formula, space group, case, theory, remark, result
amorphous Ga-Zn oxide (Ga:Zn = 5:1), -, "O atom (bonded to 2 Ga and 1 Zn; 2.88 Å from the defect) at an O vacancy (charge 0; the missing O was bonded to 3 Ga; nearest metals Ga at 1.5 Å, Ga at 1.6 Å, Ga at 2.1 Å, Ga at 3.6 Å and Ga at 3.7 Å)", DFT (r2SCAN), such values missed their lab check; a learned potential made the glass, C_Q(¹⁷O) 5.59 MHz; asymmetry ηQ of the quadrupole coupling tensor 0.22
MgO, Fm-3m, "Na on Mg's site next to Ti on Mg's site, charge -1, spin 1, about C2v symmetry", PBEsol on HSE06 geometries, -, combined contribution of all magnesium atoms to the net spin magnetisation 0.11 electrons; combined contribution of all sodium atoms to the net spin magnetisation 0.01 electrons; combined contribution of all oxygen atoms to the net spin magnetisation 0.30 electrons; combined contribution of all titanium atoms to the net spin magnetisation 1.59 electrons
the reaction SiH2Cl2* → SiH2Cl* + Cl* on Si-terminated CoSi2(111) precovered with 3.4 (EtCp) per nm², -, 1.49 nm² cell, optB88-vdW//rev-vdW-DF2, "the same calculation in rev-vdW-DF2 missed its lab check on clean surfaces' barriers; the layer rearranges into a lower form than its reference; the layer has a lower arrangement that the search missed; only an estimate, as no saddle converged", reverse Ea relative to isolated adsorbed products 1.79 eV
Zr at a Σ = 13 (431)[-111] symmetric tilt GB in body-centred cubic Mo, -, area per solute atom of 1.01 nm², DFT-PBEsol, the same calculation in r2SCAN missed its lab check, "ΔE_seg for the most stable segregation site, bulk Mo substitutional reference (negative = attractive) -0.85 eV"
"Si(111), with one H on each top Si atom", -, "etch step Br2(g) → Br (on a further H) + Br (on a further Si), with the surface's Si-Si and Si-H parted, which frees HBr, with the surface's Si-H formed (the first reaction of Br2 near the Si-Si back bond of (*Si)2SiBr2; once the site has reacted with 1 HBr), 1.15 nm² cell", RPBE//r²SCAN+rVV10, r2SCAN+rVV10 missed its lab check on barriers; another bond may react more easily, "intrinsic activation energy (relative to the adsorbed reactant) 0.86 eV; transition-state energy relative to the separated reactants 0.93 eV; activation energy of the reverse reaction 0.45 eV; effective activation energy Ea,eff (largest uphill climb from any state to a later one) 0.93 eV"
solid Cr(tBu-dad)2, -, "molecular solid, P-1, 4 f.u. per primitive cell", rev-vdW-DF2, -, average Cr–N bond length 1.916 angstrom; average Cr–C bond length 2.337 angstrom; minimum intermolecular H–H distance 2.16 angstrom; minimum intermolecular C–C distance 3.30 angstrom; shortest intermolecular C···H distance 2.76 angstrom
reaction Ir(C2H4)2(acac)* → Ir(C2H4)(acac)* + C2H4* on Ir(111) precovered with 15.5 Zn per nm², -, "1.61 nm² cell, acac: acetylacetonate", rev-vdW-DF2, -, "dTS(Ir-C), breaking bond 2.97 angstrom; magnitude of the TS imaginary frequency with the slab atoms held fixed 81 cm^-1; q_ads(TS), net Bader charge -0.53 e; ΔZPE‡ (forward) -0.11 eV"
tetragonal SrTiO3, I4/mcm, "point defect Os_{Ti}, charge +2, spin 1, about C1 symmetry, nucleus: O with 2 Ti at 1.87 to 2.05 Å and 2 Sr at 2.69 to 2.70 Å, 4.29 Å from the atom with the most spin", r²SCAN on HSE06 geometries, some of the distortion may be the host's own, eQV_zz/h at the ¹⁷O nucleus -0.78 MHz; Voronoi spin population of the atom 0.009 electrons
AlP (F-43m) with Be on 6.25% of the Al sites (1.5×10²¹ cm⁻³), -, "periodic array of neutral dopants, at the undoped r2SCAN lattice, no spin-orbit coupling", LAK on r²SCAN geometries, not checked against measurements, "valence-band shift ΔEv relative to the undoped crystal, aligned at the host cores 0.166 eV; unfolded spectral weight of the valence band maximum 98 %; VBM weight on Be 1.8 %; shift of the conduction band minimum on doping, referenced to the host atomic cores 0.147 eV; Bloch character retained by the conduction band edge 100 %; atom-projected weight of Be at the conduction band edge EC 1.7 %"
amorphous In-Ga-Zn oxide (In:Ga:Zn = 5:1:6), -, "O atom (bonded to 3 In and 1 Zn at 2.04 to 2.31 Å), defect-free, quenched sample 6", DFT (r2SCAN), such values missed their lab check; a learned potential made the glass, C_Q(¹⁷O) 2.83 MHz; asymmetry ηQ of the quadrupole coupling tensor 0.20
amorphous phase of In-Ga-Zn-O with 4:2:3 cation stoichiometry, -, "O atom (neighbours In at 2.10 Å (which has 5 O), In at 2.15 Å (5 O), In at 2.21 Å (5 O), In at 2.52 Å (6 O); 2.56 Å from the defect) at an O vacancy (charge 0; the missing O was bonded to 3 In; nearest metals In at 1.5 Å, In at 2.1 Å, In at 2.5 Å, Zn at 2.8 Å and Zn at 3.3 Å), broadened by 1 eV, energy scale aligned to the experimental peak of ZnO", r²SCAN with half a core hole, not checked against measurements; a learned potential made the glass, "σ_peak (O K-edge absorption, 1st of 4 peaks) 0.73 Mb; O K-edge absorption cross section at the 2nd of 4 peaks 0.80 Mb; absolute height of the 3rd of 4 oxygen K-edge absorption peaks 0.77 Mb; oxygen K-edge X-ray absorption cross section at peak 4 of 4 0.47 Mb"
HfZrO4, Pc, "Vac_{O}-Sc_{Hf}, ordered alloy, ground-state structure in each charge state", hybrid DFT (HSE06), not checked against measurements, "lowest eigenvalue of the elastic dipole tensor in charge state -1, with the Fermi level at the VBM (positive for lattice expansion) -4.1 eV; elastic dipole tensor, middle principal component, q = -1, EF at VBM, positive if the defect expands the lattice -3.0 eV; highest principal component of the elastic dipole tensor, P_max (charge state -1, Fermi level at the valence band maximum, positive for expansion of the host) 2.0 eV"
amorphous In-Zn oxide (In:Zn = 5:1), -, "In atom (bonded to 6 O at 2.06 to 2.33 Å), defect-free, quenched sample 6", HSE06 on r²SCAN geometries, "such values missed their lab check, which had only other elements; a learned potential made the glass", ¹¹⁵In NMR quadrupolar coupling parameter C_Q 291 MHz
4H-SiC, -, "point defect Mg_{i}, 4H polytype, charge state +2", r²SCAN + T-matrix, not checked against measurements; the defect's scattering is probably a little low; a charged defect's resonance can depend on the cell's size, "lowest-lying phonon scattering resonance frequency, phase-shift derived, sharp or broad 8.3 THz"
rupture of the Si-N bond of Si(NH2)F2-NHSiH3 (cluster model of silicon nitride) in aqueous solution by the anion HO2⁻ with its O-O bond kept, -, "3 additional explicit water molecules, 1 M etchant, associative mechanism", ωB97M-V/SMD//B3LYP-D4, this method missed its lab check; the change with temperature is unreliable; ωB97M-V's Si-N barriers are far below those from measured etch rates, Δ‡G at 80 °C (greatest increase from the reactants or any preceding local minimum) 40.9 kJ/mol; per-bond log10 TST rate (rate in s⁻¹) for 1 M etchant at T = 80 °C 6.8
clean Co(0001) surface, -, "surface Co atom (bonded to 9 Co, and to Zr of the adsorbate; 0.2 Å below the adsorbate-free surface's top heavy atom) beside intact adsorbed ZrCl4, surface coverage 1.19 nm⁻²", r²SCAN ΔSCF on r²SCAN+rVV10 geometries, "its lab check passed, but had no case like this; its calibration, in a metal, may not carry over; about the mean of a spin-split line", BE(Co 2p3/2) relative to the Fermi edge with single-line experimental calibration 778.52 eV
non-crystalline Sc2O3, -, "one N2 molecule, at one cell's bottleneck, in a ring of 4 Sc and 4 O atoms, centred 0.56 Å from the nearest atom of the undisturbed glass, closest contact N to Sc 2.19 Å", PBE0-D3(BJ) on r²SCAN+rVV10 geometries, "not checked against measurements; a learned potential made the glass; bonds of the glass change; for the intact gas, which may also react with the glass; a lower path may be missing", "overall permeation barrier along the optimal minimum-energy path (MEP) through the glass, referenced to the isolated gas species 4.41 eV; diffusion barrier (highest point on the lowest-barrier path through the glass, relative to the lowest-energy site) 2.32 eV"
amorphous In2O3 (a-In2O3), -, "In atom (bonded to 4 O at 1.99 to 2.15 Å), undefected host, quenched structure no. 7", DFT (r2SCAN), "such values missed their lab check, which had only other elements; a learned potential made the glass", ¹¹⁵In NMR quadrupolar coupling parameter C_Q 297 MHz; asymmetry ηQ of the quadrupole coupling tensor 0.74
amorphous phase of In-Ga-Zn-O with 1:2:1 cation stoichiometry, -, "Zn atom (with a share of the trapped electrons; neighbours O at 1.91, 2.16 and 2.23 Å; nearest metal Ga at 2.35 Å; 2.37 Å from the defect) at interstitial H (charge -1; as a hydroxyl; nearest metals Ga at 2.2 Å, Zn at 2.4 Å, Zn at 2.5 Å, Ga at 2.5 Å and Zn at 2.6 Å)", LAK ΔSCF on r²SCAN geometries, "not checked against measurements; a learned potential made the glass; metals trap two of the electrons, and in HSE06 such forms are almost never as stable as charge +1; includes a lasting rearrangement of the glass; without the cell's charged background, about 0.2 eV higher per unit of positive charge", Zn 2p XPS binding energy shift vs. the mean over Zn atoms in the defect-free film -0.38 eV
clean GaAs(001)-(2×4)β2, -, "neutral Bi atom on As's site, surface cell area 2.55 nm²", RPBE//r²SCAN+rVV10, r2SCAN+rVV10 missed its lab check, "E_seg (layer 7 → layer 1), negative if favorable -1.08 eV; segregation energy from the seventh atomic layer to the third atomic layer (a fourfold site) (negative if favourable) -0.40 eV; segregation energy from the seventh atomic layer to the third atomic layer (a threefold site next to one anion) (negative if favourable) -1.00 eV; segregation energy from layer 7 to layer 5, negative if favored -0.19 eV"
"(Mg, Mo) co-doped layered hexagonal GaN with 6.25% Mg and 2.08% Mo on the cation sites, layers held flat", -, "relaxed lattice parameters and positions (zero stress), one Ga44Mg3MoN48 SQS, no configurational averaging", DFT (r2SCAN), not checked against measurements, lattice parameter a 3.322 angstrom; c lattice parameter 4.709 angstrom
RuSi, Pm-3m, "vacancy-assisted platinum migration, replacing ruthenium, with a ruthenium-site vacancy as its partner", DFT (r2SCAN), not checked against measurements; may not be converged with the cell's size, "vacancy–solute binding energy, positive for attraction 0.44 eV"
amorphous oxide of Ga and Zn in the atomic ratio 1:1, -, "O atom (bonded to 1 Ga and 2 Zn; 3.05 Å from the defect) at interstitial H (charge -1; as a hydroxyl; nearest metals Zn at 2.4 Å, Zn at 2.5 Å, Ga at 2.6 Å, Zn at 2.7 Å and Ga at 2.9 Å)", LAK on r²SCAN geometries, such values missed their lab check; a learned potential made the glass; metals trap two of the electrons, C_Q(¹⁷O) -4.40 MHz
the gas-phase protolysis Rh(CH2CHCH2)(CO)2 + PH3 → Rh(PH2)(CO)2 + CH3CHCH2, -, -, r²SCAN-D4//ωB97X-D3(BJ), the same calculation in ωB97M-V missed its lab check on activation energies, relative enthalpy ΔH of the singlet TS in step 1 of 2 at 298 K (separated reactants as zero) 31.2 kJ/mol